Relaxed structures from a DFT study of interstitial O near the interface of Al2O3 on 4H-SiC(0001)

They can include metastable forms and reference structures, such as a clean host or a free molecule. Learned potentials proposed many of the starting structures, and made any amorphous part.

A periodic cell (Al50C75H4O82Si75, charge -1, net moment 1 μB), relaxed in r2SCAN:
286
Lattice="11.0974 0 0 -0.4268 11.0892 0 0.2194 0.2714 24.2736" pbc="T T T"
C 8.148 0.768 0.118
C -0.399 11.072 0.133
C 10.298 3.03 0.171
C 7.295 3.73 0.216
C 4.268 4.409 0.183
C 6.478 6.643 0.239
C 3.42 7.488 0.244
C 0.413 8.145 0.17
C 5.566 9.607 0.189
C 5.154 1.488 0.317
C 1.278 5.169 0.331
C 8.664 8.867 0.288
C 2.567 10.439 0.252
C 2.194 2.285 0.354
C 9.438 5.943 0.417
Si 6.458 0.241 0.808
Si 0.423 1.798 0.816
Si 8.58 2.496 0.776
Si 5.591 3.243 0.84
Si 4.724 6.163 0.759
Si 1.69 6.961 0.814
Si 6.84 8.388 0.833
Si 0.859 9.831 0.832
Si 7.714 5.424 0.908
Si 3.899 9.176 0.886
Si 8.949 10.684 0.866
Si 3.469 1.031 0.97
Si 2.621 4.01 0.99
Si 10.686 4.693 1.004
Si 9.913 7.651 0.994
C 6.45 0.273 2.729
C 0.467 1.75 2.727
C 8.583 2.495 2.716
C 5.587 3.243 2.749
C 4.718 6.201 2.703
C 1.736 6.929 2.741
C 6.882 8.415 2.735
C 0.889 9.891 2.738
C 9.003 10.64 2.747
C 3.456 1.024 2.816
C 2.601 3.988 2.835
C 10.703 4.702 2.848
C 7.717 5.447 2.792
C 9.87 7.67 2.844
C 3.87 9.178 2.766
Si 1.739 0.52 3.395
Si 9.85 1.279 3.385
Si 6.875 2.005 3.366
Si 3.898 2.757 3.428
Si 0.892 3.473 3.43
Si 8.984 4.209 3.422
Si 6.001 4.971 3.388
Si 3.03 5.727 3.403
Si 0.051 6.439 3.445
Si 8.145 7.177 3.412
Si 5.159 7.921 3.366
Si 2.166 8.658 3.388
Si 10.286 9.409 3.408
Si 7.291 10.141 3.387
Si 4.324 10.882 3.412
C 1.746 0.532 5.289
C 9.86 1.281 5.284
C 6.871 2.011 5.274
C 3.89 2.755 5.311
C 0.898 3.481 5.312
C 8.997 4.225 5.309
C 6.007 4.979 5.286
C 3.032 5.72 5.298
C 0.049 6.446 5.323
C 8.146 7.193 5.3
C 5.161 7.931 5.274
C 2.173 8.665 5.288
C 10.287 9.42 5.296
C 7.299 10.146 5.283
C 4.314 10.886 5.3
Si 6.448 0.288 5.923
Si 3.457 1.028 5.927
Si 0.471 1.761 5.932
Si 8.571 2.503 5.926
Si 5.601 3.252 5.921
Si 2.608 3.99 5.93
Si 10.711 4.718 5.938
Si 7.718 5.469 5.922
Si 4.737 6.212 5.927
Si 1.755 6.944 5.941
Si 9.858 7.69 5.926
Si 6.866 8.425 5.925
Si 3.882 9.161 5.927
Si 0.899 9.899 5.929
Si 9.003 10.647 5.923
C 6.44 0.288 7.808
C 3.458 1.036 7.811
C 0.479 1.767 7.814
C 8.569 2.507 7.812
C 5.606 3.261 7.805
C 2.61 3.995 7.813
C 10.716 4.726 7.818
C 7.731 5.482 7.799
C 4.741 6.221 7.815
C 1.757 6.944 7.823
C 9.861 7.701 7.8
C 6.866 8.432 7.811
C 3.88 9.17 7.824
C 0.907 9.898 7.814
C 9.003 10.655 7.806
Si 5.171 1.534 8.437
Si 10.281 2.993 8.438
Si 4.321 4.492 8.44
Si 9.437 5.981 8.442
Si 8.575 8.929 8.449
Si 10.721 11.126 8.443
Si 8.134 0.782 8.457
Si 2.189 2.272 8.454
Si 7.312 3.773 8.451
Si 1.329 5.22 8.46
Si 6.455 6.705 8.46
Si 3.459 7.447 8.471
Si 0.472 8.171 8.455
Si 5.587 9.654 8.476
Si 2.605 10.411 8.472
C 5.174 1.555 10.309
C 10.271 2.984 10.314
C 4.325 4.494 10.328
C 9.458 6.003 10.307
C 6.465 6.708 10.342
C 0.483 8.163 10.34
C 8.574 8.944 10.326
C 10.728 11.118 10.322
C 8.111 0.782 10.357
C 2.197 2.288 10.363
C 7.327 3.804 10.35
C 1.331 5.211 10.359
C 3.45 7.449 10.373
C 5.575 9.649 10.381
C 2.605 10.434 10.383
Si 0.475 1.764 10.916
Si 8.551 2.514 10.909
Si 5.632 3.28 10.906
Si 10.694 4.729 10.934
Si 9.001 10.664 10.935
Si 6.388 0.287 11.012
Si 3.486 1.086 10.996
Si 2.624 4.014 10.962
Si 7.789 5.548 11.036
Si 4.764 6.223 10.956
Si 1.744 6.923 10.994
Si 9.861 7.724 10.97
Si 6.876 8.426 11.013
Si 3.865 9.172 11.001
Si 0.899 9.877 10.973
H 0.511 1.719 12.389
H 4.748 6.192 12.443
O 10.606 4.675 12.513
O 6.124 0.299 12.628
O 8.434 2.501 12.56
O 5.65 3.258 12.567
O 2.787 4.051 12.636
O 9.769 7.9 12.615
O 6.931 8.302 12.609
O 0.863 9.653 12.606
O 9.113 10.764 12.564
O 3.633 1.219 12.672
O 8.007 5.725 12.656
O 1.814 6.879 12.651
O 3.709 9.28 12.659
Al 4.177 10.867 13.536
Al 4.09 3.024 13.56
Al 8.151 7.454 13.574
Al 9.401 4.128 13.67
Al 2.018 8.537 13.742
Al 10.236 9.451 13.728
Al 9.613 1.049 13.802
Al 6.948 2.445 13.787
Al 2.517 5.463 13.973
O 10.359 2.635 14.128
O 10.514 11.133 14.47
O 7.979 1.05 14.578
O 5.243 2.124 14.63
O 7.79 3.82 14.607
O 8.766 8.909 14.625
O 3.966 4.493 14.71
O 2.886 7.127 14.73
O 2.684 10.241 14.673
O 0.497 8.808 14.844
O 1.259 4.559 15.01
O 9.796 5.293 14.996
O 2.002 1.713 15.065
Al 1.063 11.109 15.147
Al 0.667 2.815 15.176
O 7.63 6.861 15.236
O 5.051 10.715 15.251
Al 7.99 5.197 15.737
Al 6.734 11.228 15.796
Al 0.115 5.503 16.04
Al 4.874 1.411 16.195
Al 8.177 8.41 16.237
Al 3.701 9.825 16.273
Al 4.526 4.505 16.389
Al 2.882 7.255 16.491
O 1.004 6.877 16.633
O 10.785 2.409 16.672
Al 0.425 8.6 16.683
O 6.323 4.523 16.753
O 7.282 9.927 16.801
O 6.527 1.468 16.908
O 4.531 8.156 16.891
O 2.28 8.927 16.854
O 0.429 10.732 16.854
O 4.255 2.876 17.087
O 3.893 0.298 17.16
O 3.332 5.612 17.24
O 9.727 8.468 17.225
O 9.058 5.212 17.264
Al 6.775 3.064 17.737
O 0.425 4.669 17.69
O 7.319 7.469 17.732
Al 10.925 0.978 17.804
Al 10.031 3.642 17.813
O 9.19 0.518 18.13
Al 5.689 7.931 18.221
O 8.415 3.018 18.347
Al 3.388 2.047 18.389
Al 2.001 5.13 18.394
Al 8.678 6.537 18.361
Al 1.335 10.591 18.435
O 1.769 1.374 18.466
Al 7.324 10.519 18.595
O 0.677 8.777 18.653
O 5.654 9.632 18.895
Al 10.025 8.994 19.125
O 10.621 2.492 19.195
O 2.559 3.583 19.157
O 10.818 10.888 19.332
O 6.046 3.531 19.39
O 4.56 1.234 19.533
Al 8.915 1.673 19.471
O 5.416 6.52 19.513
O 9.85 7.198 19.479
O 2.635 10.088 19.47
O 8.287 9.404 19.613
Al 4.318 10.531 19.633
O 7.212 0.949 19.689
O 8.143 5.514 19.741
O 1.804 6.375 19.698
Al 1.907 8.27 19.815
Al 1.169 2.661 19.886
Al 6.48 5.153 19.931
Al 5.901 2.072 20.459
O 3.536 8.179 20.505
Al 9.438 6.211 20.923
Al 4.479 6.89 21.036
O 1.55 1.335 21.107
O 0.75 4.038 21.087
O 10.209 9.411 21.144
O 9.573 1.095 21.15
Al 10.724 11.23 21.159
Al 1.532 5.688 21.378
Al 8.463 9.13 21.397
O 4.518 10.365 21.442
O 1.435 8.867 21.499
O 3.469 5.485 21.623
O 4.477 2.567 21.661
O 11.034 6.689 21.748
O 8.303 7.341 21.728
O 7.22 2.36 21.838
O 6.467 5.159 21.794
O 5.767 7.886 21.868
O 9.273 4.608 21.985
Al 3.05 9.339 21.964
O 7.267 10.328 21.997
Al 3.041 1.434 22.072
Al 8.256 0.921 22.348
Al 7.664 3.953 22.519
Al -0.002 8.41 22.457
Al 5.735 9.598 22.481
Al 3.957 4.058 22.612
Al 10.892 4.077 22.621
Al 6.893 6.774 22.583
O 2.699 10.937 23.016
O 10.839 11.2 23.032
O 3.575 8.084 23.098
O 2.639 2.776 23.18
O 1.269 5.125 23.18
O 9.243 9.039 23.217
H 5.359 1.757 23.497
H 9.711 6.253 23.603

A periodic cell (Al50C75H4O82Si75, charge -1, net moment 1 μB), relaxed in r2SCAN:
286
Lattice="11.0974 0 0 -0.4268 11.0892 0 0.2194 0.2714 24.2736" pbc="T T T"
C 8.153 0.775 0.124
C 0.026 0.042 0.166
C 10.302 3.055 0.202
C 7.293 3.729 0.22
C 4.265 4.417 0.182
C 6.464 6.635 0.239
C 0.406 8.176 0.192
C 5.564 9.607 0.191
C 5.156 1.495 0.317
C 3.408 7.493 0.267
C 8.627 8.875 0.301
C 2.566 10.453 0.273
C 2.198 2.313 0.362
C 1.275 5.202 0.367
C 9.437 5.954 0.427
Si 6.466 0.244 0.804
Si 0.435 1.794 0.814
Si 8.585 2.497 0.782
Si 5.589 3.249 0.843
Si 4.718 6.168 0.765
Si 1.677 6.991 0.844
Si 6.86 8.377 0.821
Si 0.841 9.873 0.836
Si 8.982 10.654 0.83
Si 7.711 5.429 0.907
Si 3.899 9.187 0.895
Si 3.47 1.048 0.975
Si 2.619 4.028 0.997
Si 10.684 4.712 1.035
Si 9.888 7.675 0.99
C 6.451 0.278 2.727
C 0.471 1.767 2.736
C 8.583 2.502 2.721
C 4.715 6.206 2.709
C 6.877 8.416 2.735
C 0.889 9.906 2.748
C 9.006 10.646 2.742
C 3.456 1.037 2.821
C 5.586 3.249 2.752
C 2.601 4.001 2.844
C 7.715 5.452 2.794
C 1.731 6.944 2.762
C 9.865 7.68 2.847
C 3.869 9.184 2.773
C 10.701 4.716 2.871
Si 1.735 0.534 3.397
Si 9.854 1.279 3.377
Si 6.876 2.009 3.363
Si 3.896 2.767 3.43
Si 0.891 3.48 3.438
Si 8.98 4.214 3.427
Si 6 4.978 3.388
Si 3.027 5.738 3.409
Si 8.142 7.185 3.41
Si 5.161 7.928 3.365
Si 2.163 8.673 3.394
Si 10.282 9.421 3.406
Si 7.3 10.144 3.374
Si 4.326 10.89 3.409
Si 0.044 6.454 3.454
C 1.746 0.539 5.294
C 9.859 1.285 5.285
C 6.87 2.015 5.275
C 3.89 2.761 5.315
C 0.898 3.488 5.321
C 8.994 4.23 5.316
C 6.006 4.982 5.289
C 3.03 5.726 5.305
C 0.046 6.453 5.332
C 8.145 7.195 5.303
C 5.16 7.934 5.277
C 2.172 8.672 5.295
C 10.286 9.424 5.299
C 7.299 10.148 5.279
C 4.314 10.891 5.299
Si 6.448 0.291 5.914
Si 3.456 1.032 5.923
Si 0.468 1.766 5.93
Si 8.57 2.506 5.923
Si 5.601 3.256 5.919
Si 2.607 3.995 5.932
Si 10.709 4.724 5.94
Si 7.716 5.472 5.924
Si 4.737 6.216 5.927
Si 1.752 6.95 5.941
Si 9.855 7.695 5.926
Si 6.865 8.428 5.919
Si 3.882 9.165 5.922
Si 0.896 9.904 5.927
Si 9.002 10.651 5.916
C 6.44 0.29 7.802
C 3.458 1.038 7.809
C 0.476 1.768 7.816
C 8.567 2.511 7.813
C 5.606 3.263 7.807
C 2.61 3.996 7.819
C 10.714 4.728 7.823
C 7.729 5.481 7.806
C 4.742 6.219 7.817
C 1.755 6.945 7.826
C 9.859 7.702 7.804
C 6.865 8.431 7.809
C 3.881 9.17 7.82
C 0.904 9.899 7.814
C 9.002 10.655 7.804
Si 8.135 0.784 8.445
Si 5.171 1.535 8.428
Si 2.187 2.271 8.45
Si 10.28 2.994 8.436
Si 4.322 4.491 8.443
Si 9.436 5.981 8.444
Si 8.573 8.928 8.443
Si 10.718 11.127 8.438
Si 7.309 3.772 8.455
Si 1.327 5.22 8.46
Si 6.454 6.705 8.459
Si 3.459 7.445 8.462
Si 0.47 8.171 8.452
Si 5.59 9.656 8.463
Si 2.604 10.409 8.459
C 8.115 0.783 10.343
C 5.173 1.553 10.3
C 10.269 2.984 10.315
C 4.325 4.488 10.338
C 9.456 6 10.314
C 6.463 6.705 10.345
C 0.481 8.16 10.343
C 8.572 8.939 10.322
C 10.725 11.115 10.322
C 2.195 2.283 10.362
C 7.322 3.799 10.367
C 1.329 5.207 10.364
C 3.451 7.443 10.362
C 5.58 9.652 10.369
C 2.605 10.426 10.368
Si 0.471 1.761 10.911
Si 8.553 2.507 10.905
Si 5.624 3.27 10.922
Si 10.691 4.726 10.938
Si 8.995 10.659 10.922
Si 6.397 0.292 10.986
Si 3.486 1.073 10.973
Si 2.622 4.006 10.96
Si 7.786 5.545 11.039
Si 4.762 6.22 10.954
Si 1.747 6.92 10.984
Si 9.858 7.722 10.967
Si 6.873 8.424 11.007
Si 3.872 9.165 10.97
Si 0.9 9.877 10.961
H 0.498 1.718 12.385
H 4.737 6.192 12.444
O 10.6 4.664 12.519
O 6.161 0.333 12.61
O 8.443 2.47 12.565
O 5.626 3.217 12.593
O 2.779 4.03 12.64
O 1.824 6.876 12.648
O 9.76 7.899 12.617
O 6.921 8.299 12.605
O 3.743 9.26 12.623
O 0.873 9.662 12.6
O 9.083 10.751 12.553
O 3.635 1.183 12.65
O 8.004 5.718 12.664
Al 4.226 10.841 13.486
Al 4.04 2.946 13.569
Al 8.132 7.446 13.571
Al 9.388 4.121 13.67
Al 2.013 8.515 13.706
Al 10.202 9.444 13.711
Al 9.589 1.057 13.773
Al 6.927 2.405 13.774
Al 2.535 5.441 13.959
O 10.345 2.634 14.154
O 10.496 11.132 14.425
O 7.97 1.048 14.592
O 5.178 2.017 14.647
O 7.767 3.8 14.601
O 8.74 8.907 14.625
O 2.713 10.18 14.608
O 3.948 4.437 14.73
O 2.891 7.114 14.736
O 0.496 8.809 14.824
O 2.03 1.687 14.954
O 1.266 4.555 14.998
O 9.787 5.285 15.006
Al 1.073 11.069 14.993
Al 0.695 2.796 15.14
O 5.142 10.527 15.131
O 7.618 6.849 15.238
Al 7.972 5.18 15.725
Al 6.703 11.192 15.766
Al 0.128 5.514 16.008
Al 3.838 9.663 16.085
Al 8.172 8.404 16.241
Al 4.789 1.42 16.25
Al 4.478 4.465 16.413
Al 2.861 7.216 16.499
O 1.005 6.9 16.628
O 10.9 2.384 16.681
Al 0.392 8.63 16.681
O 0.521 10.703 16.735
O 6.269 4.46 16.755
O 2.331 8.945 16.841
O 7.314 9.963 16.834
O 6.461 1.425 16.899
O 4.553 8.066 16.854
O 3.496 11.179 17.022
O 4.146 2.841 17.143
O 9.717 8.479 17.203
O 8.989 5.153 17.266
O 3.287 5.582 17.268
Al 6.792 3.021 17.729
O 0.384 4.708 17.668
O 7.315 7.454 17.73
Al 11.208 0.968 17.798
Al 10.048 3.608 17.771
Al 1.94 10.558 17.871
O 9.365 0.464 18.178
Al 5.681 7.88 18.231
O 1.905 1.238 18.323
O 8.453 2.903 18.269
Al 1.92 5.199 18.423
Al 8.658 6.492 18.366
Al 3.338 2.196 18.579
O 0.664 8.84 18.613
Al 7.305 10.46 18.632
O 5.652 9.584 18.893
Al 10.028 8.994 19.117
O 10.668 2.531 19.197
O 2.436 3.619 19.227
O 10.623 10.938 19.294
O 6.065 3.507 19.376
O 2.704 10.052 19.353
O 4.588 1.22 19.484
Al 8.985 1.654 19.486
O 5.391 6.509 19.526
O 9.845 7.177 19.451
O 7.256 0.923 19.633
O 8.279 9.373 19.622
O 8.133 5.473 19.739
O 1.76 6.431 19.716
Al 4.351 10.5 19.664
Al 1.872 8.39 19.82
Al 6.466 5.141 19.947
Al 1.067 2.808 20.074
Al 5.92 2.054 20.458
O 3.486 8.187 20.554
Al 9.431 6.232 20.929
O 1.566 1.377 21.04
Al 4.447 6.904 21.062
O 10.206 9.44 21.108
O 9.576 1.149 21.171
O 0.673 4.15 21.155
Al 10.714 11.252 21.233
Al 1.501 5.789 21.43
Al 8.476 9.121 21.435
O 4.522 10.366 21.449
O 1.411 8.998 21.502
O 4.448 2.565 21.622
O 3.44 5.488 21.621
O 8.247 7.329 21.674
O 7.213 2.354 21.816
O 6.434 5.146 21.794
O 11.013 6.768 21.764
O 5.738 7.893 21.885
O 9.241 4.645 22.006
Al 3.042 9.346 22.021
O 7.272 10.348 21.983
Al 3.01 1.44 22.1
Al 8.268 0.93 22.381
Al 7.644 3.953 22.529
Al -0.036 8.505 22.498
Al 5.75 9.611 22.495
Al 3.95 4.066 22.614
Al 6.872 6.774 22.587
Al 10.845 4.169 22.705
O 2.733 10.958 23.027
O -0.168 11.275 23
O 3.523 8.05 23.113
O 2.624 2.805 23.172
O 1.246 5.196 23.213
O 9.259 9.006 23.181
H 5.356 1.762 23.497
H 9.711 6.279 23.613

A periodic cell (Al50C75H4O82Si75), relaxed in r2SCAN:
286
Lattice="11.0974 0 0 -0.4268 11.0892 0 0.2194 0.2714 24.2736" pbc="T T T"
C 8.159 0.781 0.133
C 10.308 3.059 0.221
C 7.298 3.734 0.226
C 4.265 4.42 0.177
C 6.472 6.642 0.231
C 0.418 8.192 0.192
C 5.571 9.614 0.183
C 0.034 0.075 0.288
C 5.159 1.5 0.317
C 3.417 7.494 0.27
C 8.651 8.893 0.277
C 2.569 10.458 0.281
C 2.194 2.317 0.375
C 1.276 5.213 0.362
C 9.444 5.963 0.425
Si 6.467 0.249 0.812
Si 8.59 2.505 0.797
Si 5.591 3.254 0.846
Si 4.725 6.172 0.766
Si 6.873 8.385 0.804
Si 0.44 1.821 0.885
Si 7.717 5.436 0.909
Si 1.685 6.999 0.85
Si 3.907 9.19 0.897
Si 0.853 9.879 0.875
Si 8.981 10.663 0.863
Si 3.474 1.054 0.979
Si 2.621 4.036 0.999
Si 10.689 4.723 1.045
Si 9.898 7.684 0.986
C 6.455 0.282 2.729
C 8.587 2.507 2.729
C 4.723 6.21 2.706
C 6.89 8.424 2.721
C 3.459 1.043 2.824
C 0.477 1.788 2.779
C 5.589 3.254 2.752
C 2.604 4.009 2.845
C 7.721 5.458 2.793
C 1.737 6.951 2.764
C 9.87 7.69 2.842
C 3.876 9.188 2.772
C 0.898 9.91 2.77
C 9.009 10.653 2.76
C 10.706 4.726 2.877
Si 1.743 0.542 3.416
Si 9.856 1.288 3.397
Si 6.88 2.014 3.368
Si 3.9 2.774 3.434
Si 8.985 4.221 3.433
Si 6.006 4.982 3.389
Si 3.034 5.745 3.412
Si 8.149 7.191 3.41
Si 5.171 7.933 3.361
Si 2.172 8.676 3.405
Si 10.287 9.425 3.418
Si 7.303 10.148 3.382
Si 4.33 10.895 3.412
Si 0.898 3.496 3.459
Si 0.049 6.463 3.458
C 1.751 0.542 5.305
C 9.862 1.289 5.297
C 6.874 2.018 5.277
C 3.894 2.765 5.316
C 0.904 3.497 5.334
C 8.999 4.233 5.319
C 6.012 4.985 5.288
C 3.037 5.73 5.306
C 0.051 6.459 5.334
C 8.151 7.199 5.302
C 5.168 7.936 5.272
C 2.18 8.674 5.301
C 10.291 9.426 5.306
C 7.302 10.15 5.282
C 4.318 10.894 5.3
Si 6.452 0.293 5.916
Si 3.462 1.036 5.927
Si 0.473 1.771 5.938
Si 8.573 2.51 5.929
Si 5.605 3.259 5.921
Si 2.614 4 5.938
Si 10.713 4.73 5.946
Si 7.721 5.475 5.926
Si 4.744 6.218 5.926
Si 1.758 6.953 5.944
Si 9.86 7.698 5.93
Si 6.871 8.429 5.922
Si 3.891 9.166 5.923
Si 0.903 9.905 5.932
Si 9.006 10.652 5.922
C 6.445 0.29 7.802
C 3.464 1.038 7.81
C 0.481 1.769 7.821
C 8.571 2.512 7.817
C 5.61 3.263 7.808
C 2.616 3.996 7.823
C 10.718 4.729 7.828
C 7.734 5.481 7.808
C 4.748 6.218 7.817
C 1.76 6.944 7.828
C 9.864 7.701 7.807
C 6.87 8.43 7.811
C 3.889 9.169 7.82
C 0.909 9.898 7.817
C 9.006 10.653 7.806
Si 8.141 0.783 8.443
Si 5.176 1.535 8.428
Si 2.193 2.27 8.45
Si 10.284 2.995 8.44
Si 4.327 4.491 8.444
Si 9.439 5.981 8.446
Si 8.577 8.927 8.444
Si 10.723 11.126 8.439
Si 7.312 3.772 8.457
Si 1.332 5.219 8.46
Si 6.459 6.703 8.461
Si 3.465 7.444 8.459
Si 0.475 8.171 8.454
Si 5.596 9.656 8.463
Si 2.611 10.407 8.456
C 8.122 0.778 10.338
C 5.178 1.548 10.3
C 10.273 2.982 10.321
C 4.329 4.485 10.34
C 9.459 5.997 10.316
C 0.486 8.158 10.348
C 8.576 8.934 10.322
C 10.73 11.112 10.322
C 2.2 2.277 10.361
C 7.322 3.793 10.371
C 1.334 5.202 10.364
C 6.469 6.698 10.35
C 3.458 7.438 10.358
C 5.588 9.65 10.371
C 2.612 10.42 10.363
Si 0.477 1.757 10.907
Si 8.554 2.501 10.899
Si 5.622 3.264 10.928
Si 10.697 4.724 10.94
Si 9 10.652 10.916
Si 6.407 0.292 10.981
Si 3.491 1.064 10.964
Si 2.626 4 10.955
Si 7.791 5.534 11.037
Si 4.765 6.215 10.954
Si 1.754 6.915 10.974
Si 9.861 7.718 10.963
Si 6.878 8.418 11.004
Si 3.879 9.16 10.963
Si 0.908 9.877 10.956
H 0.509 1.709 12.381
H 4.732 6.187 12.446
O 10.605 4.671 12.523
O 9.083 10.738 12.55
O 6.184 0.347 12.612
O 3.638 1.157 12.644
O 8.43 2.454 12.559
O 5.609 3.198 12.6
O 2.774 4.019 12.637
O 1.841 6.868 12.641
O 9.759 7.893 12.617
O 6.921 8.281 12.604
O 3.757 9.25 12.617
O 0.889 9.674 12.602
O 8.024 5.686 12.672
Al 4.251 10.83 13.471
Al 4.013 2.91 13.575
Al 9.35 4.137 13.637
Al 8.135 7.436 13.561
Al 9.585 1.054 13.75
Al 2.017 8.496 13.684
Al 10.197 9.436 13.7
Al 6.914 2.371 13.756
Al 2.554 5.444 13.929
O 10.326 2.642 14.115
O 10.517 11.136 14.401
O 7.982 1.031 14.601
O 5.165 1.977 14.649
O 7.746 3.777 14.596
O 8.726 8.909 14.62
O 2.725 10.174 14.593
O 3.938 4.414 14.73
O 2.901 7.106 14.733
O 0.485 8.742 14.786
O 2.052 1.746 14.867
Al 1.128 11.116 14.876
Al 0.701 2.845 15.03
O 1.264 4.585 14.967
O 9.77 5.266 15.015
O 5.167 10.481 15.112
O 7.61 6.834 15.229
Al 7.946 5.156 15.711
Al 6.714 11.158 15.758
Al 0.124 5.517 15.986
Al 3.857 9.627 16.053
Al 8.151 8.374 16.219
Al 4.802 1.393 16.258
Al 4.46 4.434 16.408
Al 2.874 7.183 16.492
O 10.922 2.408 16.606
Al 0.406 8.612 16.611
O 0.641 10.744 16.613
O 1.011 6.882 16.655
O 6.247 4.435 16.757
O 4.556 8.034 16.847
O 2.335 8.909 16.824
O 6.469 1.399 16.907
O 7.306 9.937 16.857
O 3.528 11.135 17.014
O 4.129 2.804 17.147
O 9.726 8.438 17.14
O 8.937 5.1 17.267
O 3.276 5.552 17.269
Al 0.314 1.036 17.595
Al 6.78 3.005 17.727
Al 10.027 3.587 17.736
O 0.349 4.697 17.654
O 7.309 7.427 17.728
Al 1.982 10.481 17.827
Al 5.667 7.838 18.231
O 9.272 0.411 18.279
O 8.447 2.863 18.269
O 1.923 1.157 18.361
Al 1.886 5.201 18.404
Al 8.626 6.435 18.363
Al 3.334 2.178 18.594
O 0.63 8.976 18.604
Al 7.222 10.405 18.669
O 10.128 10.881 18.661
O 5.619 9.541 18.909
Al 9.952 8.94 18.967
O 10.675 2.458 19.143
O 2.388 3.589 19.205
O 2.719 10.016 19.333
O 6.059 3.494 19.382
O 9.833 7.165 19.414
O 4.572 1.205 19.494
Al 8.951 1.684 19.537
O 5.374 6.494 19.533
O 8.252 9.321 19.606
O 7.232 0.907 19.655
O 1.716 6.441 19.691
Al 4.34 10.488 19.675
O 8.122 5.466 19.764
Al 1.838 8.412 19.819
Al 6.449 5.131 19.962
Al 1.024 2.815 20.079
Al 5.894 2.05 20.473
O 3.441 8.159 20.577
Al 9.427 6.251 20.931
O 1.508 1.354 21.031
O 10.236 9.65 21.039
O 0.641 4.157 21.15
Al 4.435 6.901 21.081
O 9.591 1.175 21.191
Al 1.491 5.802 21.419
Al 8.518 9.176 21.412
Al 11.139 0.257 21.475
O 1.399 9.035 21.506
O 4.517 10.352 21.45
O 4.416 2.552 21.626
O 3.419 5.473 21.605
O 11.01 6.821 21.734
O 8.28 7.381 21.69
O 7.216 2.37 21.808
O 6.439 5.163 21.801
O 5.742 7.898 21.869
O 9.244 4.669 22.017
Al 3.04 9.332 22.033
O 7.277 10.366 21.965
Al 2.975 1.433 22.122
Al 8.243 0.946 22.405
Al 7.644 3.973 22.542
Al -0.018 8.526 22.5
Al 5.76 9.612 22.49
Al 3.923 4.064 22.622
Al 6.889 6.798 22.58
Al 10.842 4.174 22.728
O 2.729 10.952 23.029
O 0.34 0.374 23.134
O 3.525 8.028 23.111
O 9.329 9.116 23.142
O 2.582 2.81 23.172
O 1.224 5.224 23.203
H 5.355 1.763 23.497
H 9.718 6.284 23.611
